Computed values

rhombohedral Fe3 Ga2(101̄1) slab (No. 166), 16.7 Å film by EV93 -> net magnetic moment μ 1.25 μB per atom
VCo3Ni4 (I4/mmm), (100) surface, 3.4 Å film by PBEsol+SOC (remark: doubtful) -> net magnetic moment μ 0.66 μB per atom
GdSeO3Cl (Pnma), (010) surface, 7.0 Å film by HISS -> net magnetic moment μ 1.17 μB per atom
orthorhombic Al1 Co4 Ti3 (No. 69) by r2SCAN+rVV10 -> net magnetic moment μ 0.37 μB per atom
tetragonal Co4 Ni1 Ru3 (No. 115) by r²SCAN -> net magnetic moment μ 1.27 μB per atom
monoclinic As2 Ca1 O8 V1(100) slab (No. 12), 4.0 Å film by r²SCAN -> net magnetic moment μ 0.08 μB per atom
tetragonal V1 Zn8 (No. 139) by r2SCAN+rVV10 -> net magnetic moment μ 0.21 μB per atom
hexagonal Al1 Cu1 Dy1 (No. 189) by PBEsol+SOC -> net magnetic moment μ 1.59 μB per atom [measured: saturation moment per atom 2.89 μB (Fe2P type, printed per rare-earth atom)]
tetragonal Mn1 O6 Sr2 Te1(100) slab (No. 87), 5.6 Å film by r2SCAN+rVV10 (remark: not the ground state) -> net magnetic moment μ 0.30 μB per atom
NaPrS2 (R-3m), (11-20) surface, 6.1 Å film by GGA-PBEsol -> net magnetic moment μ 0.50 μB per atom
Co5 Ru2, (0001) slab, about 14 Å thick ({111} on the underlying cubic axes), with Ir for the outermost Ru by HISS -> net magnetic moment μ 1.67 μB per atom
monoclinic Fe9 Ge1(010) slab (No. 12), 4.0 Å film by HSE -> net magnetic moment μ 2.80 μB per atom
orthorhombic Mg1 O3 V1(010) slab (No. 63), 15.2 Å film by GGA-PBEsol -> net magnetic moment μ 0.20 μB per atom
FePd2Cu, (100) film, about 8 Å thick ({110} on the underlying tetragonal axes), with Zn for the outermost Cu by HSE (remark: doubtful: the cells may be in different spin or electronic states, so their differences needn't come from the stated change) -> net magnetic moment μ 0.96 μB per atom
cubic Dy1 Hg1 (No. 221) by LDA+U -> net magnetic moment μ 2.37 μB per atom
Co2Ag3Cu (P3m1) by HSE12s -> net magnetic moment μ 0.64 μB per atom
Fe4Co3PtNi2 (P4mm) by SOGGA -> net magnetic moment μ 1.79 μB per atom
perovskite YRuO₃(100) slab, 8.7 Å film by GGA-PBEsol -> net magnetic moment μ 0.03 μB per atom
Al1 La2 Pd6, (101̄0) slab, about 10 Å thick (on the ordered crystal's own axes), with Ce for the outermost La by PBEsol+SOC -> net magnetic moment μ 0.10 μB per atom
tetragonal Gd1 Mn2 Si2(100) slab (No. 139), 7.7 Å film by GGA-PBEsol -> net magnetic moment μ 2.20 μB per atom
Cr2Pd2C (R-3m), (10-11) surface, 9.6 Å film by r²SCAN (remark: doubtful) -> net magnetic moment μ 0.57 μB per atom
tetragonal Co1 Ni2 Pt1(110) slab (No. 99), 3.7 Å film by HSEsol -> net magnetic moment μ 1.11 μB per atom
α-Co(0001) slab (No. 194), 9.9 Å film by LDA (VWN) -> net magnetic moment μ 1.59 μB per atom
tetragonal Ni2 Si2 Sm1(100) slab (No. 139), 4.0 Å film by r2SCAN+SOC -> net magnetic moment μ 1.23 μB per atom